Within HSE06, orthorhombic Cd2SnO4 (+1.2% shear strain between [001] and [010]) is found to have a mean nearest-neighbour distance of 2.122 angstrom, a shortest bond length from Sn to its first coordination sphere of 2.047 angstrom and a d_max from Sn to its first coordination shell of 2.101 angstrom.
the calcium thorium sulfide Ca2ThS4 in Cmmm (-4.5% uniaxial strain along [001], other dimensions held) was studied in r2SCAN, where its mean nearest-neighbour distance equals 2.783 angstrom, its shortest bond length from Th to its first coordination sphere equals 2.759 angstrom and its d_max from Th to its first coordination shell equals 2.783 angstrom.
SrSn2Te3 in P-3m1 (on the lattice of CaSn2Te3) was studied in r2SCAN, where its mean nearest-neighbour distance equals 3.183 angstrom and its average distance from the Sr site to its 6 nearest neighbors equals 3.275 angstrom.
Within r2SCAN, SrPbSe2 in R-3m (on the lattice of CaPbSe2) is found to have a mean nearest-neighbour distance of 3.038 angstrom and an average distance from the Sr site to its 6 nearest neighbors of 3.037 angstrom.
Within r2SCAN, Ga3SbNAs3 in Pmm2 (on the lattice of Ga3AlNAs3) is found to have a mean nearest-neighbour distance of 2.270 angstrom and an average distance from the Sb site to its 4 nearest neighbors of 2.655 angstrom.
8H-SiC (+3% uniaxial strain along [1-100], other dimensions held) was studied in r2SCAN, where its mean nearest-neighbour distance equals 1.895 angstrom, its shortest bond length from Si to its first coordination sphere equals 1.893 angstrom and its d_max from Si to its first coordination shell equals 1.925 angstrom.
the silver copper gallium oxide AgCuGa2O4 in P-6m2 (-3.6% biaxial strain in the (0001) plane, other dimensions held) was studied in HSE06, where its mean nearest-neighbour distance equals 1.923 angstrom, its shortest bond length from Ga to its first coordination sphere equals 1.952 angstrom and its d_max from Ga to its first coordination shell equals 1.953 angstrom.
Hf5ZrO6 in P-6 (+4.5% shear strain between [1-100] and [0001]) was studied in r2SCAN, where its mean nearest-neighbour distance equals 2.145 angstrom, its shortest bond length from Zr to its first coordination sphere equals 2.216 angstrom and its d_max from Zr to its first coordination shell equals 2.314 angstrom.
Within r2SCAN, AgYAl in P63/mmc (on the lattice of MgYAl) is found to have a mean nearest-neighbour distance of 2.939 angstrom and an average distance from the Ag site to its 3 nearest neighbors of 2.765 angstrom.
Bi4Se3 in R-3m (on the lattice of Sb4Se3) was studied in r²SCAN+D3(BJ), where its mean nearest-neighbour distance equals 2.898 angstrom and its average distance from the Bi site to its first coordination shell equals 2.943 angstrom.
tetragonal SrTiO3 in I4/mcm (+3.6% shear strain between [110] and [001]) was studied in HSE06, where its mean nearest-neighbour distance equals 2.092 angstrom, its shortest bond length from Ti to its first coordination sphere equals 1.949 angstrom and its d_max from Ti to its first coordination shell equals 1.951 angstrom.
Gd2O2S in P-3m1 (on the lattice of Er2O2S) was studied in PBEsol, where its mean nearest-neighbour distance equals 2.351 angstrom and its average distance from the Gd site to its 4 nearest neighbors equals 2.248 angstrom.
Al3P2As in I-4m2 (+3% biaxial strain in the (001) plane, other dimensions held) was studied in r2SCAN, where its mean nearest-neighbour distance equals 2.438 angstrom, its shortest bond length from As to its first coordination sphere equals 2.483 angstrom and its d_max from As to its first coordination shell equals 2.483 angstrom.
Within PBEsol, the gadolinium copper manganese germanide GdCuMnGe2 in I-4m2 (-3.6% biaxial strain in the (100) plane, other dimensions held) is found to have a mean nearest-neighbour distance of 2.494 angstrom, a shortest bond length from Cu to its first coordination sphere of 2.358 angstrom and a d_max from Cu to its first coordination shell of 2.379 angstrom.
rock salt TaC in Fm-3m (+1.5% shear strain between [001] and [110]) was studied in r2SCAN, where its mean nearest-neighbour distance equals 2.231 angstrom, its shortest bond length from C to its first coordination sphere equals 2.231 angstrom and its d_max from C to its first coordination shell equals 2.231 angstrom.
intermetallic Ta3Cr in Pm-3n (on the lattice of Mo3Cr) was studied in r2SCAN, where its mean nearest-neighbour distance equals 2.527 angstrom and its average distance from the Ta site to its 14 nearest neighbors equals 2.853 angstrom.
Within r2SCAN, HfPb2GeO8 in Pmmm (on the lattice of HfSn2GeO8) is found to have a mean nearest-neighbour distance of 1.970 angstrom and an average distance from the Pb site to its 6 nearest neighbors of 2.102 angstrom.
YPb2SbO6 in C2/m (+1.5% shear strain between [001] and [010]) was studied in HSE06, where its mean nearest-neighbour distance equals 2.122 angstrom, its shortest bond length from O to its first coordination sphere equals 1.970 angstrom and its d_max from O to its first coordination shell equals 2.264 angstrom.
Tl4SbBi3 in P-43m (on the lattice of In4SbBi3) was studied in r2SCAN, where its mean nearest-neighbour distance equals 2.883 angstrom and its average distance from the Tl site to its 4 nearest neighbors equals 2.904 angstrom.
Within r2SCAN, tetragonal SiS2 in I-42d (+1.6% biaxial strain in the (100) plane, other dimensions held) is found to have a mean nearest-neighbour distance of 2.141 angstrom, a shortest bond length from Si to its first coordination sphere of 2.140 angstrom and a d_max from Si to its first coordination shell of 2.144 angstrom.
Hg4ZnSSe4 in R3m (on the lattice of Cd4ZnSSe4) was studied in r2SCAN, where its mean nearest-neighbour distance equals 2.554 angstrom and its average distance from the Hg site to its 4 nearest neighbors equals 2.620 angstrom.
Within r2SCAN, the barium calcium indium nitride BaCaIn2N2 in Imma (on the lattice of BaSrIn2N2) is found to have a mean nearest-neighbour distance of 2.239 angstrom and an average distance from the Ca site to its 5 nearest neighbors of 2.755 angstrom.
B2AsSb in R3m (+2.4% biaxial strain in the (0001) plane, other dimensions held) was studied in r2SCAN, where its mean nearest-neighbour distance equals 2.149 angstrom, its shortest bond length from As to its first coordination sphere equals 2.072 angstrom and its d_max from As to its first coordination shell equals 2.205 angstrom.
Within r²SCAN+D3(BJ), InAsS3 in C2/m (on the lattice of InSbS3) is found to have a mean nearest-neighbour distance of 2.465 angstrom and an average distance from the As site to its 5 nearest neighbors of 2.590 angstrom.
MgSiO3 post-perovskite (+3.38% shear strain between [010] and [100]) was studied in HSE06, where its mean nearest-neighbour distance equals 1.831 angstrom, its shortest bond length from O to its first coordination sphere equals 1.784 angstrom and its d_max from O to its first coordination shell equals 1.812 angstrom.
Ca4Pt2FeNiN2 in I4/mmm (+1.6% biaxial strain in the (001) plane, other dimensions held) was studied in r2SCAN, where its mean nearest-neighbour distance equals 2.338 angstrom, its shortest bond length from N to its first coordination sphere equals 1.781 angstrom and its d_max from N to its first coordination shell equals 1.787 angstrom.
Within r2SCAN, K2AcSbSe4 in P2/m (on the lattice of K2AcSbTe4) is found to have a mean nearest-neighbour distance of 3.237 angstrom and an average distance from the Se site to its 6 nearest neighbors of 3.418 angstrom.
Within r2SCAN, the francium lithium mercury sulfide FrLiHgS2 in I-4m2 (+0.75% shear strain between [110] and [001]) is found to have a mean nearest-neighbour distance of 2.808 angstrom, a shortest bond length from Hg to its first coordination sphere of 2.581 angstrom and a d_max from Hg to its first coordination shell of 2.581 angstrom.
Within PBEsol, TaTi3CN3 in P3m1 (on the lattice of TaW3CN3) is found to have a mean nearest-neighbour distance of 1.972 angstrom and an average distance from the Ti site to its 4 nearest neighbors of 1.993 angstrom.
Within HSE06, the thallium yttrium sulfide TlYS2 in R3m (on the lattice of CsYS2) is found to have a mean nearest-neighbour distance of 2.849 angstrom and an average distance from the Tl site to its 6 nearest neighbors of 3.496 angstrom.
the indium selenide InSe in Pnnm (on the lattice of InS) was studied in r2SCAN, where its mean nearest-neighbour distance equals 2.599 angstrom and its average distance from the Se site to its 3 nearest neighbors equals 2.639 angstrom.
orthorhombic CuGeO3 in Pmma (-1.5% uniaxial strain along [010], other dimensions held) was studied in r²SCAN+D3(BJ) (remark: not the ground state), where its mean nearest-neighbour distance equals 1.784 angstrom, its shortest bond length from O to its first coordination sphere equals 1.742 angstrom and its d_max from O to its first coordination shell equals 1.923 angstrom.